DFT results

ZrSnSeTe3 (space group P3m1) by r2SCAN+rVV10 => density of electronic states g(E) within roughly 0.2 eV on either side of the Fermi level 0.486 states/eV per atom
CuRh2 (space group P-3m1), on the lattice of IrRh2 by rev-vdW-DF2 => density of electronic states g(E) within roughly 0.2 eV on either side of the Fermi level 1.270 states/eV per atom, mean carrier speed at the Fermi energy 3.560 10⁵ m/s
Ca1 P1 Rh1 (space group P6$_3$/mmc, no. 194), lattice fixed to that of CaAuP by DFT (PBEsol) => density of electronic states g(E) within roughly 0.2 eV on either side of the Fermi level 0.756 states/eV per atom, largest local magnetic moment (spin contribution) 0.000 Bohr magnetons
ordered PtSi$_{0.75}$Ge$_{0.25}$ (space group Pm, no. 6) by TASK => density of electronic states g(E) within roughly 0.2 eV on either side of the Fermi level 0.209 states/eV per atom
Pb1 Rh2 Sn3 (space group Fmm2, no. 42), at p = 3 GPa by DFT (PBEsol) => density of electronic states g(E) within roughly 0.2 eV on either side of the Fermi level 0.396 states/eV per atom
orthorhombic Cu2GeSe3 (space group Imm2), +1% biaxial strain in the (001) plane by BEEF-vdW => density of electronic states g(E) within roughly 0.2 eV on either side of the Fermi level 0.192 states/eV per atom, elastic strain energy 0.866 meV per atom, average in-plane stress (σ$_{xx}$ + σ$_{yy}$)/2 (tensile > 0) 0.615 GPa
Ni2Ga2Al (space group P-3m1) by TPSS => density of electronic states g(E) within roughly 0.2 eV on either side of the Fermi level 0.275 states/eV per atom
Zr2PtPd (space group Amm2) by WC => density of electronic states g(E) within roughly 0.2 eV on either side of the Fermi level 0.543 states/eV per atom, mean carrier speed at the Fermi energy 3.576 10⁵ m/s
C1 Mo3 N1 Ta1 (space group Imm2, no. 44) by HSE06 hybrid DFT => density of electronic states g(E) within roughly 0.2 eV on either side of the Fermi level 0.292 states/eV per atom
FeZn2 (space group Cmcm) by rMS-RPBEl => density of electronic states g(E) within roughly 0.2 eV on either side of the Fermi level 0.324 states/eV per atom, spin polarization around the Fermi energy -17.70 %, largest local magnetic moment (spin contribution) 2.537 Bohr magnetons
tantalum diantimonide (space group I4/mmm, no. 139), lattice fixed to that of HfSb$_2$ by optB88-vdW => density of electronic states g(E) within roughly 0.2 eV on either side of the Fermi level 0.626 states/eV per atom
C2 In1 Nb4 Si1 (space group P$\bar{6}$m2, no. 187), lattice fixed to that of Nb$_4$InGaC$_2$ by DFT (PBEsol) => density of electronic states g(E) within roughly 0.2 eV on either side of the Fermi level 0.457 states/eV per atom
Cu2 La1 Mg1 (space group Fm$\bar{3}$m, no. 225), +1.2% (111) biaxial strain by HSE06 hybrid DFT => density of electronic states g(E) within roughly 0.2 eV on either side of the Fermi level 0.707 states/eV per atom, mean carrier speed at the Fermi energy 4.686 10⁵ m/s, average in-plane stress (σ$_{xx}$ + σ$_{yy}$)/2 (tensile > 0) 0.241 GPa
Au1 Cu1 Y2 (space group P4/mmm, no. 123) by N12 => density of electronic states g(E) within roughly 0.2 eV on either side of the Fermi level 0.607 states/eV per atom, mean carrier speed at the Fermi energy 5.222 10⁵ m/s
Ga1 Ni1 (space group Cmcm, no. 63), lattice fixed to that of NbGa by DFT-LDA => density of electronic states g(E) within roughly 0.2 eV on either side of the Fermi level 0.761 states/eV per atom, mean carrier speed at the Fermi energy 4.739 10⁵ m/s
O4 Pt1 Ru1 (space group Cmmm, no. 65), -2.4% (001) biaxial strain by DFT (PBEsol) => density of electronic states g(E) within roughly 0.2 eV on either side of the Fermi level 0.623 states/eV per atom, elastic strain energy 15.69 meV per atom, average in-plane stress (σ$_{xx}$ + σ$_{yy}$)/2 (tensile > 0) -10.25 GPa
Ge1 Ni2 P1 Y1 (space group I4mm, no. 107) by vdW-DF3-opt1 => density of electronic states g(E) within roughly 0.2 eV on either side of the Fermi level 0.444 states/eV per atom
hcp gold, under uniaxial strain of +0.5% in the [11$\bar{2}$0] direction by r2SCAN+D3(BJ) => density of electronic states g(E) within roughly 0.2 eV on either side of the Fermi level 0.277 states/eV per atom, mean carrier speed at the Fermi energy 13.98 10⁵ m/s
VFe2Cu (space group I-4m2), on the lattice of VCuPd2 by vdW-DF-cx (remark: doubtful) => density of electronic states g(E) within roughly 0.2 eV on either side of the Fermi level 0.926 states/eV per atom, mean carrier speed at the Fermi energy 2.268 10⁵ m/s, spin polarization around the Fermi energy -57.81 %, largest local magnetic moment (spin contribution) 2.289 Bohr magnetons
Ir1 Nb1 Pt1 Rh1 (space group Pmmm, no. 47) by DFT (PBEsol) => density of electronic states g(E) within roughly 0.2 eV on either side of the Fermi level 0.602 states/eV per atom, mean carrier speed at the Fermi energy 4.183 10⁵ m/s, arithmetic mean of the Voigt and Reuss shear moduli 167.5 GPa, isotropic Young's modulus in the Voigt–Reuss–Hill (VRH) scheme 424.8 GPa, Drude ħω_p (rms average over x, y and z) 4.959 eV, direction-averaged ρλ 10.06 10⁻¹⁶ Ω m²
Ba2 Cu1 Sr2 (space group P4/mmm, no. 123) by DFT-LDA => density of electronic states g(E) within roughly 0.2 eV on either side of the Fermi level 1.055 states/eV per atom
Ba2 Zn3 (space group P$\bar{3}$m1, no. 164) by rSCAN => density of electronic states g(E) within roughly 0.2 eV on either side of the Fermi level 0.776 states/eV per atom
Cu1 Zr2 (space group C2/m, no. 12), at p = 2.5 GPa by HSE06 hybrid DFT => density of electronic states g(E) within roughly 0.2 eV on either side of the Fermi level 0.693 states/eV per atom
ordered Zr$_{0.5}$Ti$_{0.5}$TaSi (space group P4mm, no. 99) by revTPSS => density of electronic states g(E) within roughly 0.2 eV on either side of the Fermi level 0.465 states/eV per atom